DFT results

Within rev-vdW-DF2, Al(CH₂CHCH₂)(ads) on Ni₂Al₃(101̄1) with Al termination is found to have a shortest bond between an Al atom of the adsorbate and an Al atom of the surface of 2.60 Å, a shortest interfacial C–Al bond, adsorbate C to surface Al of 2.04 Å, a max. C-H bond length (adsorbate) of 1.11 Å, a longest C-C bond length in the adsorbate of 1.54 Å and an Al-C bond length of the adsorbed species of 1.99 Å.

Al(N(CH3)2)3 adsorbed on Al/Sc-terminated Al3Sc(111) precovered with 2.0 acac per nm² (2.03 nm² cell, acac: acetylacetonate) was studied in rev-vdW-DF2 (remark: the layer rearranges into a higher form than its reference, and a lower one may exist), where its shortest bond between an Al atom of the adsorbate and an Al atom of the surface equals 2.70 Å, its shortest interfacial Al–Sc bond, adsorbate Al to surface Sc equals 2.98 Å, its shortest interfacial N–Sc bond, adsorbate N to surface Sc equals 2.41 Å, its shortest interfacial N–Al bond, adsorbate N to surface Al equals 2.07 Å, its max. Al-N bond length (adsorbate) equals 1.96 Å and its max. C-N bond length (adsorbate) equals 1.49 Å.